We ran r2SCAN+rVV10 on a parallel bilayer of MoSe2 in AbA BcB stacking (under a vertical pressure of 4 GPa, sites lettered from the bottom, anions in capitals) (remark: not checked against measurements) and found that its Δne transferred from the lower to the upper layer is 3.32 ×10¹² cm⁻².
We ran r2SCAN+rVV10 on an R-type H-MoTe2 homobilayer with AbA BcB registry (under -1% biaxial strain, stacking listed bottom to top, anions in uppercase) (remark: not checked against measurements) and found that its Δne transferred from the lower to the upper layer is 1.36 ×10¹² cm⁻².